Calculated properties

At the LAK on r2SCAN geometries level, an O atom (bonded to 3 In and 1 Ga; 3.79 Å from the defect) at interstitial H (charge -1; as a hydroxyl; nearest metals Ga at 2.3 Å, In at 2.8 Å, In at 2.9 Å, In at 3.2 Å and In at 3.3 Å) in amorphous InGaZnO4 (remark: such values missed their lab check; a learned potential made the glass; it may ionize in a larger cell; metals trap two of the electrons, and in HSE06 such forms are almost never as stable as charge +1) shows a ¹⁷O QCC (C_Q) of 1.73 MHz.